DFT results

Compound; Space group; Case; Method; Work function [eV]
yttrium nitride Y3N2; R-3m; (11-20) slab, 5.2 Å thick film; r2SCAN meta-GGA; 2.76
intermetallic Zr3Pt2PdZn3(10-10) surface; P-62m; 18.6 Å thick film; r2SCAN meta-GGA; 4.04